DFT results

r2SCAN predicts that Zr<sub>3</sub>Ni<sub>2</sub>PtAl<sub>3</sub> (space group No. 189) has an E<sub>form</sub> of -0.81 eV atom⁻¹.

r2SCAN gives Ca2PuO6 (space group Pnnm) an E<sub>form</sub> of -2.61 eV atom⁻¹.